According to r²SCAN, Ag2YGaGeO6 (C2) (at 6 GPa) has an atomic volume of 13.0 Å³ per atom.
According to PBEsol, CaSrZr₂O₆ (I-42m) (pressure: 4 GPa) has an atomic volume of 13.0 Å³ per atom.
According to vdW-DF-cx, Cu10AlIn (P-62m) has an atomic volume of 12.2 Å³ per atom.
At the PET-MAD-S 1.6 (machine-learned potential) level, Pb₅Sn₂Se₇ (Immm) shows an atomic volume of 29.0 Å³ per atom.